Simulation summary

DFT (r2SCAN) predicts that ScNi2Au (P4/mmm) has an absorption of a small sphere in water (400 to 700 nm) of 10 μm²/μm³ and an absorption of a small sphere in water (700 to 1350 nm) of 1.8 μm²/μm³.

DFT (r2SCAN) predicts that CaRuSb (P4/nmm) has an absorption of a small sphere in water (400 to 700 nm) of 17 μm²/μm³ and an absorption of a small sphere in water (700 to 1350 nm) of 7.2 μm²/μm³.

DFT (r2SCAN) predicts that YRuGa4 (P21/m) has an absorption of a small sphere in water (400 to 700 nm) of 13 μm²/μm³ and an absorption of a small sphere in water (700 to 1350 nm) of 4.3 μm²/μm³.

DFT (r2SCAN) predicts that Ti4ZnBi (Cmmm) has an absorption of a small sphere in water (400 to 700 nm) of 13 μm²/μm³ and an absorption of a small sphere in water (700 to 1350 nm) of 4.6 μm²/μm³.